{"formula": "trigonal cesium strontium lead chloride (Cs3Sr2PbCl9)", "sg": "P-3m1", "xc": "r²SCAN", "formation energy per atom [eV/atom]": -2.34}
{"formula": "monoclinic ordered W0.25Mo0.75S0.5Se1.5", "sg": "Cm", "case": "V_{Mo}^× center (site 1 of 3), 24 atoms per supercell, pure elements as reference", "xc": "optB88-vdW", "remark": "doubtful: it includes the strain energy of another functional's geometry", "defect formation energy [eV]": 5.05}